According to r²SCAN, P6_3mc ZnO with a substitutional Nb_Zn concentration of 5.9×10²⁰ cm⁻³ (1.39% of Zn sites) (periodic neutral dopants, r2SCAN lattice of the undoped material, dopant site symmetry m, SOC not included) (remark: not checked against measurements; another form is close in energy, and other methods may prefer it) has a mean energy of the third-lowest majority-spin Nb d level in the conduction band (above the valence band edge) of 2.77 eV, a bottom of the third-lowest majority-spin Nb d level in the conduction band (above the valence band edge) of 2.76 eV, a top of the third-lowest majority-spin Nb d level in the conduction band (above the valence band edge) of 2.83 eV, a filling of the third-lowest majority-spin Nb d level in the conduction band of 0.0 % and a share on Nb of the third-lowest majority-spin Nb d level in the conduction band of 71 %.